Simulation summary

formula & symmetry & case & method & effective mass of electrons [m_e] & experiment \\
\hline
In2O3 & C2/m, no. 12 & - & DFT (PBEsol) & 0.12 & In2O3 (Ia-3): electron mass = 0.3 m_e (density-of-states) \\
FrAg2CuS2 & C2/m, no. 12 & - & DFT (PBEsol) & 0.45 & - \\
NaAgI6 & P-1, no. 2 & - & DFT (PBEsol) & 0.79 & - \\
C5H5BrClN & Pca21, no. 29 & at 0.5 gigapascals & DFT (r2SCAN) & 3.11 & - \\